[r2SCAN meta-GGA] TaVRh6 (space group P4/mmm): lattice parameter a = 5.411 Å, lattice parameter c = 3.812 Å